Simulation summary

1. ferroelectric o-phase (Pca21) Hf₀.₅Zr₀.₅O₂ (001) layer between two grounded O-terminated IrO₂ (100) contacts, 8 cation planes thick, ordered alloy, rutile IrO2 strained to fit the film, abrupt single-domain model, polarization counted from cubic fluorite, with 1 O removed for each outermost cation at its top interface, polarized away from the top interface, at the interface that the polarization points toward: r2SCAN+rVV10 (remark: not checked against measurements; an electrode reconstructed; the film reconstructed here) areal density of O(film)–Ir(electrode) contacts 7.6 per nm², minimum distance between O in the film and Ir in the electrode 1.91 Å, average O–Ir contact length (O in the film, Ir in the electrode) 2.03 Å, areal density of Hf(film)–O(electrode) contacts 5.0 per nm², minimum distance between Hf in the film and O in the electrode 2.02 Å, average Hf–O contact length (Hf in the film, O in the electrode) 2.11 Å